| Formula | System | Theory | Remark | Result |
|---|---|---|---|---|
| surface-hydroxylated (0001) α-Al2O3 (areal density of bridging OH = 15.3 nm⁻²) | surface Al atom (bonded to 5 O; 1.4 Å below the adsorbate-free surface's top heavy atom) beside intact adsorbed NbCl5, coverage 0.73 per nm² | HSE06 ΔSCF on r²SCAN+rVV10 geometries | its lab check passed, but had no case like this; its calibration, in a metal, may not carry over; a bond of the surface opens | core-level Al 2p3/2 binding energy (from the vacuum level of the adsorbate-free surface, calibrated to one measured line) 77.89 eV |
| adsorbate-free Al (111) facet | surface Al atom (bonded to 6 Al, and to Cl of the adsorbate; 0.3 Å above the adsorbate-free surface's top heavy atom) beside the adsorbed product of the step SiH2Cl* → SiH2* + Cl* (earlier: SiH2Cl2 dissociates at its bond to Cl), coverage 0.91 per nm² | r²SCAN ΔSCF on r²SCAN+rVV10 geometries | its lab check passed, but had no case like this; the product may have lower forms | core-level Al 2p3/2 binding energy (from the Fermi level, calibrated to one measured line) 72.98 eV; core-level Al 2p3/2 binding-energy shift (relative to the substrate's own line) 0.33 eV; initial-state part of the Al 2p3/2 shift (relative to the substrate's own line) 0.25 eV; final-state (screening) part of the Al 2p3/2 shift (relative to the substrate's own line) 0.08 eV |